the Co-doped (10-12)[1-210] symmetric tilt grain boundary in hcp Ru (1.46 solutes per nm² of boundary) was studied in RPBE (remark: the same calculation in r2SCAN missed its lab check), where its segregation energy from its most stable site in bulk Ru (negative if bound) (most stable site) equals -0.46 eV.